Computed values

According to r2SCAN+rVV10, a free-standing (101) film of 6 cation layers cut from rutile (P42/mnm) GeO2 (2×1 cell, with 2 × (O replaced by NH) on each face per 46 Å² cell) (remark: not checked against measurements) has an avg. bond length (cation layer no. 1 from the surface, top/bottom avg.) of 1.802 Å, an avg. bond length (cation layer no. 2 from the surface, top/bottom avg.) of 1.881 Å and an avg. bond length (cation layer no. 3 from the surface, top/bottom avg.) of 1.888 Å.